crystal & space group & system & functional & remark & migration volume (positive if pressure raises the barrier) [Å³] & slope of the migration barrier with tensile biaxial strain in the (001) plane (minimum over orientations) [meV/%] & slope of the migration barrier with tensile biaxial strain in the (001) plane (maximum over orientations) [meV/%] & slope of the migration barrier with tensile strain under uniaxial stress along [110] (minimum over orientations) [meV/%] & slope of the migration barrier with tensile strain under uniaxial stress along [110] (maximum over orientations) [meV/%] \\
\hline
cubic scandium sesquioxide & Ia3̄, #206 & diffusion of Sc-site Zn via Sc vacancies, path: the lowest for long-range travel, charge -4 & HSE06 & the pair may not be bound; a rival form or path lies close; not checked against measurements & 1.5 & -113 & 75 & -83 & 64 \\